{"compound": "Ni4Au3In3", "space_group": "P2/m, #10", "method": "BLYP", "calculated band gap [eV]": 0.0}
{"compound": "CdZn3S3Se", "space_group": "Pma2", "system": "neutral Zn vacancy (next to 2 S and 2 Se), 32-atom cell", "method": "DFT (PBEsol)", "remark": "doubtful: the moment doesn't fit the electron count, so bands are partly filled on this k-mesh", "total magnetization of the cell [μB]": 0.889, "largest local spin magnetic moment μ_spin [μB]": 0.137}
{"compound": "K2CuVSe4", "space_group": "Fddd, #70", "method": "HISS", "calculated band gap [eV]": 2.2}
{"compound": "Hf3SiC", "space_group": "Cmcm", "method": "DFT (PBEsol)", "calculated band gap [eV]": 0.0}
{"compound": "NbRu5Al4", "space_group": "P4/mmm, #123", "method": "DFT (PBEsol)", "elastic stiffness constant C33 [GPa]": 367.5, "elastic stiffness constant C44 [GPa]": 114.6, "Poisson's ratio (Voigt–Reuss–Hill average)": 0.284, "polycrystalline longitudinal sound velocity [km s⁻¹]": 6.614, "aggregate shear-wave velocity V_S [km s⁻¹]": 3.633, "elastic Debye temperature θ_D [K]": 503.8}
{"compound": "Ba2Nb5O9", "space_group": "P4/mmm, #123", "system": "Na_Ba center, sublattice concentration 1/4", "method": "DFT (PBEsol)", "energy of substitution [eV]": 2.2}
{"compound": "Pt2TeSe3", "space_group": "Pmc21", "method": "DFT (PBEsol)", "formation enthalpy [eV/atom]": -0.4}
{"compound": "TaNi6Zn", "space_group": "P4/mmm, #123", "system": "v_Ta^{×} center, 32-atom supercell, referenced to the pure elements", "method": "MACE-MPA-0 (machine-learned potential)", "energy of formation [eV]": 3.7}
{"compound": "CdBe2Se3", "space_group": "Cc, #9", "method": "PET-OMAD-S (machine-learned potential)", "formation enthalpy [eV/atom]": -0.7}
{"compound": "SnGe6Si", "space_group": "R3", "system": "neutral Sn vacancy, 32-atom cell", "method": "LAK", "near-Fermi-level density of states (DOS, window half-width ≈ 0.4 eV) [states/eV per atom]": 0.232}
{"compound": "YSc6InN8", "space_group": "C2/m, #12", "system": "Si_N center (next to 4 Sc and 2 Y), sublattice concentration 1/16", "method": "DFT (r2SCAN)", "energy of substitution [eV]": 7.6}
{"compound": "ordered Zr0.5Ti0.5PtSi", "space_group": "R3m, #160", "method": "PET-MAD-S 1.6 (machine-learned potential)", "mean atomic volume [Å^3/atom]": 18}
{"compound": "Ti2ZnN", "space_group": "P63/mmc", "system": "Hg substituting for Zn, 12.5% Hg", "method": "DFT (PBEsol)", "near-Fermi-level density of states (DOS, window half-width ≈ 0.4 eV) [states/eV per atom]": 0.537}
{"compound": "CaMg6Y2", "space_group": "P-31m, #162", "system": "v_Ca^{×} center, cell size N_atoms = 54", "method": "HISS", "near-Fermi-level density of states (DOS, window half-width ≈ 0.4 eV) [states/eV per atom]": 0.637}
{"compound": "Pd3In2S2", "space_group": "R-3m, #166", "method": "DFT (PBEsol)", "near-Fermi-level density of states (DOS, window half-width ≈ 0.4 eV) [states/eV per atom]": 0.426}
{"compound": "AgTl2VCl6", "system": "film with its surfaces parallel to the (10-10) planes, around 12 Å in thickness, indices relative to the ordered structure's axes, outermost Cl exchanged for F", "method": "HISS", "largest local spin magnetic moment μ_spin [μB]": 1.564}